Computed values

monoclinic La₃CuGa [P2₁/m, No. 11] by DFT (r2SCAN) → mean Bader charge (La) 0.85 e, mean Bader charge (Cu) -1.10 e, mean Bader charge (Ga) -1.43 e